According to HSE06, Cr incorporated on the Ga sublattice ($\mathrm{Cr_{Ga}}$) in zinc-blende GaSb (lowest-energy configuration for each charge state) (remark: a charge isn't stable at this strain; not checked against measurements) has an E$_{v}$-referenced 0/-1 charge-state transition energy at +2% biaxial strain in the (001) plane, most favourable orientation of -0.004 eV.